At the DFT-r2SCAN level, Cl at the coincidence boundary between Cu (111) and Ru (0001) (most stable site, one solute atom per 0.72 nm², matched at 13:12 surface cells, rotated by 16.1°, Ru strained by -2.7% and -2.7%) (remark: an idealized interface, with no sites tried inside the Ru) shows a nearest Ru neighbour distance from the Cl solute of 2.41 angstrom, a nearest Cu neighbour distance from the Cl solute of 2.55 angstrom, a Cl solute charge from Bader analysis of -0.59 e and a Voronoi atomic volume of segregated Cl of 13.3 Å³.
At the DFT-r2SCAN level, Cl substituting for Al at the Σ5 (310)[001] symmetric tilt grain boundary in RuAl with the CsCl structure (ground-state solute position, one solute per 0.84 nm² of boundary) shows a nearest Ru neighbour distance from the Cl solute of 2.31 angstrom, a nearest Al neighbour distance from the Cl solute of 2.63 angstrom, a Cl solute charge from Bader analysis of -0.69 e and a Voronoi atomic volume of segregated Cl of 14.6 Å³.
At the DFT-r2SCAN level, Cl substituting for Al at the RuAl(110)/Ti-terminated TiN(111) coincidence interface (most stable site, solute coverage 1 atom per 1.64 nm², 13:21 coincidence cell, 11.3° rotation, TiN strained 1.7% and -1.2%) (remark: an idealized interface, with no sites tried inside the TiN) shows a nearest Ru neighbour distance from the Cl solute of 2.31 angstrom, a nearest Ti neighbour distance from the Cl solute of 2.38 angstrom, a nearest Al neighbour distance from the Cl solute of 2.89 angstrom, a Cl solute charge from Bader analysis of -0.69 e, a Hirshfeld magnetic moment of the chlorine solute of 0.00 Bohr magnetons and a Voronoi atomic volume of segregated Cl of 12.7 Å³.
At the DFT-r2SCAN level, Cl at the Σ7 symmetric tilt grain boundary with [0001] tilt axis and (21-30) boundary plane in hcp Ru (ground-state solute position, one solute per 0.61 nm² of boundary) shows a nearest Ru neighbour distance from the Cl solute of 2.24 angstrom, a Cl solute charge from Bader analysis of -0.55 e, a Hirshfeld magnetic moment of the chlorine solute of 0.00 Bohr magnetons and a Voronoi atomic volume of segregated Cl of 14.7 Å³.